Simulation summary

Q: What does rev-vdW-DF2 give for C–O bond cleavage in chemisorbed CO, leaving C and O adatoms on Ni(111) (remark: this method missed its lab check)?
A: The transition-state energy relative to the adsorbed reactant is 2.83 eV and the transition-state level on the energy profile, with the gas-phase reactant as zero is 0.82 eV.

Q: What does r2SCAN-D4//ωB97X-D3(BJ) give for dissociative electron capture by gaseous CFCl2 to give CCl2 + F⁻ (remark: not checked against measurements)?
A: The thermochemical threshold at 0 K is 1.11 eV.

Q: What does r2SCAN-D4/SMD//B3LYP-D4 give for the breaking of the Si-O bond in a cluster model of SiO2, Si(OSiH3)2(OH)-OSiH3, on reaction with OH⁻ in the aqueous phase (plus 3 explicit H2O, etchant conc. 1 M, proceeding associatively) (remark: this method missed its lab check)?
A: The Gibbs energy of activation at 25 °C taken as the largest increase from the reactants or any preceding minimum is 68.4 kJ/mol and the log10 of the Eyring rate constant per bond (s⁻¹) at 25 °C and 1 M etchant is 0.8.

Task: estimate the r2SCAN+rVV10//rev-vdW-DF2 result for CH2CO* dissociation into CH2* and CO* on Ru(10-11) (remark: the same calculation in rev-vdW-DF2 missed its lab check; the saddle is mainly another motion than the bond's breaking).
Answer: transition-state energy relative to the adsorbed reactant 0.91 eV and transition-state level on the energy profile, with the gas-phase reactant as zero -1.97 eV

Task: estimate the DFT-r2SCAN result for an W atom inserted into amorphous Pd80Si20 (atom relaxed after insertion at the largest voids, unweighted mean over sites) (remark: this method missed its lab check; a learned potential made the glass; single hops understate the barrier to diffusion).
Answer: lowest single-hop migration barrier 1.03 eV

Task: estimate the r2SCAN+rVV10 result for one Ag atom on free-standing graphene with a six-atom hole (one ring) whose 6 rim atoms each carry one H (remark: not checked against measurements).
Answer: E_b for penetration through the sheet, from the landing site 1.30 eV

Task: estimate the CCSD(T)//ωB97X-D3(BJ) result for the gas-phase ion-pair formation e⁻ + GaMe2(OEt) → GaMe2⁺ + OEt⁻ + e⁻ (remark: not checked against measurements).
Answer: thermochemical threshold at 0 K 8.52 eV

Q: What does ωB97M-V/SMD//B3LYP-D4 with no outer waters give for the aqueous equilibrium [Ce(H2O)9]⁴⁺ + C2H6O7P2²⁻ ⇌ [Ce(C2H6O7P2)(H2O)7]²⁺ + 2 H2O (ligand, in any protonation state: 1-hydroxyethane-1,1-diphosphonate) (remark: this method missed its lab check; the method's mean absolute error on like measurements is 8.1 log units)?
A: The log10 of the association constant at 25 °C is 28.3 and the standard Gibbs free energy change for the reaction at 25 °C is -161.4 kJ/mol.

Q: What does PBEsol on HSE06 geometries give for interstitial vanadium (V, which isn't a vacancy) in diamond cubic Si (space group Fd-3m) (charge +1, spin 2, about D2d symmetry, nucleus: Si with 4 Si at 2.35 to 2.36 Å, 4.52 Å from the atom with the most spin, mean of 8 alike) (remark: the ground state is unsure; not a gapped ground state in this method; the isotropic part lacks core polarization)?
A: The A_iso(²⁹Si) is -3.83 MHz and the silicon-29 dipolar hyperfine coupling constant (A∥ − A_iso)/2 is -0.07 MHz.

Q: What does RPBE give for NH3(ads) on clean Co(0001) (undissociated, 1.19 molecules/nm²)?
A: The shortest adsorbate–surface N–Co distance is 2.15 Å.

Task: estimate the CCSD(T)//ωB97X-D3(BJ) result for the gas-phase dissociative ionization e⁻ + TaF4Cl → TaF3Cl⁺ + F + 2 e⁻ (remark: not checked against measurements).
Answer: thermochemical threshold at 0 K 13.39 eV

Task: estimate the DFT-r2SCAN result for a monolayer of SnSe isostructural with SnS (relaxed from a polar start) (remark: not checked against measurements).
Answer: armchair lattice constant 4.609 Å, a_zigzag 4.158 Å, thickness between the outermost atomic planes 2.92 Å, polar displacement of the metal atoms along the armchair direction 0.443 Å, in-plane 2D electric polarization 348 pC/m and mean effective charge of a metal cation over its polar off-centre shift 4.7 e

Task: estimate the r2SCAN on r2SCAN+rVV10 geometries result for a Cl atom (in Cl4Ta; bonded to Ta, and to 2 Mo of the surface; one of 2 alike) of the adsorbed product of the step TaCl5 → TaCl4* + Cl* on bare Mo(110) slab (surface coverage 0.89 nm⁻²) (remark: the product may have lower forms).
Answer: initial-state Bader charge of Cl (no core hole) -0.65 e, q_Bader(Cl) with the core hole (hole charge included) -0.10 e, change in adsorbate Bader electron population from the ground state to the core-hole state (overestimates electron transfer) 0.64 and spread of the Cl 2p3/2 initial-state shifts across like atoms (highest minus lowest) 0.11 eV

Q: What does r2SCAN ΔSCF give for a Ga atom (neighbours O at 1.82, 1.86, 1.88 and 1.90 Å; nearest metal Zn at 3.09 Å) in amorphous InGaZnO4 (cooled at 270 K/ps) (defect-free, quenched sample 8) (remark: not checked against measurements; a learned potential made the glass)?
A: The Ga 2p chemical shift in binding energy, referenced to the average of all Ga sites in the defect-free film is 0.07 eV.

Q: What does r2SCAN+rVV10 give for NaCl-type Al0.67Sc0.33N with magnesium substituting for 6.25% of the cations and charge-balancing vacancies at 2.08% of the nitrogen positions (zero external stress, random alloy modelled by one Al29Sc16Mg3N47 SQS)?
A: The average AIM (Bader) charge of Al is 2.52 e, the average AIM (Bader) charge of Sc is 1.89 e, the average AIM (Bader) charge of Mg is 1.71 e and the average AIM (Bader) charge of N is -2.30 e.

Q: What does PBEsol at r2SCAN's lattice give for the Cu_i–C_Si complex in low quartz (SiO2) (defect charge +1, C2 point symmetry) (remark: the structure may be metastable in r2SCAN)?
A: The average distance between the defect C atom and 2 neighboring O atoms is 1.359 Å.

Task: estimate the r2SCAN+rVV10//rev-vdW-DF2 result for MoO2I surface species on a Mo3Si(110) slab with silicon termination (remark: the same calculation in rev-vdW-DF2 missed its lab check).
Answer: adsorption energy (negative values indicate binding) -4.92 eV and ΔE_form (ref. Mo(s), HI(g), H2O(g), H2(g)) -3.02 eV

Task: estimate the LC-ωPBE-D3(BJ)/SMD//B3LYP-D4 result for the breaking of the Ga-As bond in a cluster model of GaAs, Ga(OH)2(H2O)-AsH2, on reaction with OH⁻ in the aqueous phase (hydrolytic pathway, 1 M etchant, 4 added explicit waters) (remark: this method missed its lab check; the change with temperature is unreliable; rough, as its top isn't a saddle; the metal has fewer neighbors than in many solids, so may react far more easily than its film; the metal may hold too few waters; ωB97M-V's barriers on metals are below measured ones).
Answer: log10 of the Eyring rate constant per bond (s⁻¹) at 80 °C and 1 M etchant 1.1

Q: What does DFT-r2SCAN give for a Zn atom (bonded to 4 O; 3.41 Å from the defect) at an O vacancy holding one H (charge +1; as H on metal; the missing O was bonded to 1 In, 2 Ga and 1 Zn; nearest metals Zn at 1.9 Å, In at 2.0 Å, Ga at 2.4 Å, Ga at 2.9 Å and Ga at 3.2 Å) in amorphous In-Ga-Zn-O (In:Ga:Zn = 1:2:1) (remark: such values missed their lab check; a learned potential made the glass; includes a lasting rearrangement of the glass; the sign means little, as η is near 1)?
A: The ⁶⁷Zn quadrupolar coupling constant C_Q is 15.6 MHz and the η_Q is 0.92.

Q: What does r2SCAN + harmonic transition-state theory give for O vacancy in the vicinity of the a-In2O3/a-HfO2 interface (0.0 Å into the amorphous HfO2 from interface 1, total charge +2, reaction: H in the O vacancy + H on a nearby anion → the vacancy + H2) (remark: one path at one site in one model; an end point may not be fully relaxed; may include a change elsewhere in the stack; only H's modes are counted; no tunnelling; not checked against measurements)?
A: The H/D KIE for the reverse step at 125 °C is 2.2 and the H/D KIE for the reverse step at 400 °C is 2.0.

Task: estimate the r2SCAN+rVV10 result for a gain peak (mostly the Si-H stretch of SiH2 bonded to C and Ge) in the infrared difference spectrum (after less before, reacting groups only, field normal to the surface, 20 cm-1 line width) of the step SiH3CH3(g) → SiH2CH3* + H* (at two bonded surface atoms (bare Ge and bare Ge)) on Ge(110) covered with hydrogen except at the reacting site (slab model with a cell area of 1.4 nm²) (remark: the product may have lower forms).
Answer: ω_harm 2189 cm^-1

Q: What does optB88-vdW//rev-vdW-DF2 give for the reaction Ti(CH3CH(CH3)O)2* + H* → Ti(CH3CH(CH3)O)* + CH3CH(CH3)OH* on Si-terminated C54-TiSi2(111) (remark: the same calculation in rev-vdW-DF2 missed its lab check; the saddle is only one stage's, and another may be higher; DFT didn't follow the whole path)?
A: The E_a relative to separately adsorbed reactants is 1.31 eV.

Q: What does r2SCAN+rVV10//rev-vdW-DF2 give for the reaction Sc(Cp)* → Sc* + (Cp)* on Al/Sc-terminated Al3Sc(111) (remark: this method puts whole depositions too far uphill)?
A: The energy of reaction with all species adsorbed separately is 1.43 eV.

Q: What does transition-state theory on optB88-vdW//r2SCAN+rVV10 give for the reaction SiH(NMe2)3 → Si(NMe2)3* + H* (SiH(NMe2)3 = tris(dimethylamino)silane) at a full inhibitor layer of (dimethylamino)trimethylsilane (bound by SiMe3(NMe2) → SiC5H14N* + ½ H2; 2.0 per nm²) on W(110) (clean surface) (supercell area 1.48 nm², p_gas = 10 Pa) (remark: not checked against measurements; a product has no bond to the surface, and might desorb; from a constrained structure, not a true saddle; other bonds change too; with estimated vibrations)?
A: The common logarithm of the rate coefficient for the reverse process (per second) at 250 °C is -17.3.